{"compound": "BaHg(SeO4)2", "space_group": "R-3", "method": "r²SCAN + spin-orbit coupling", "valence spin splitting [meV]": 0.00, "valence spin splitting coefficient α [eV Å]": 0.00, "conduction spin splitting [meV]": 0.00, "conduction spin splitting coefficient α [eV Å]": 0.00}